Calculated properties

Ag3Ga2P3 [No. 81] was studied in r2SCAN+rVV10, where its total magnetic moment per atom equals 0.00 μB per atom.
Mg3AgSb3 [P21/m] was studied in r2SCAN+rVV10, where its total magnetic moment per atom equals 0.00 μB per atom.
Within r2SCAN+U, Cu3FeRh4O9 [No. 187] (remark: the magnetic order is undecided) is found to have a total magnetic moment per atom of 0.10 μB per atom.
Within DFT (r2SCAN), V3In2Sn5 [C2/m] (remark: the magnetic order is undecided) is found to have a total magnetic moment per atom of 0.10 μB per atom.
Within r2SCAN+U, CuO (copper monoxide) [No. 142] is found to have a total magnetic moment per atom of 0.00 μB per atom.
LaBi2ScO6 [P1] was studied in r2SCAN+rVV10, where its total magnetic moment per atom equals 0.00 μB per atom.
Within r2SCAN+rVV10, YSbSe4 [No. 31] is found to have a total magnetic moment per atom of 0.00 μB per atom.
Within DFT (r2SCAN), Ba2MnAlN3 [No. 15] is found to have a total magnetic moment per atom of 0.00 μB per atom.
PaSb [No. 166] was studied in r2SCAN+rVV10, where its total magnetic moment per atom equals 0.00 μB per atom.
Within r2SCAN+rVV10, CuAuO(SeO3) [P-1] is found to have a total magnetic moment per atom of 0.00 μB per atom.
Within r2SCAN+U, Cr12O17 [No. 5] is found to have a total magnetic moment per atom of 0.00 μB per atom.
Within DFT (r2SCAN), Mn3B [P21/m] is found to have a total magnetic moment per atom of 0.73 μB per atom.
BiAl3O6 [No. 147] was studied in r2SCAN+rVV10, where its total magnetic moment per atom equals 0.00 μB per atom.
Hf6Zr2C [No. 166] was studied in DFT (r2SCAN), where its total magnetic moment per atom equals 0.00 μB per atom.
FeCo3N [No. 221] was studied in DFT (r2SCAN), where its total magnetic moment per atom equals 1.60 μB per atom.
SrAlO2F [No. 159] was studied in DFT (r2SCAN), where its total magnetic moment per atom equals 0.00 μB per atom.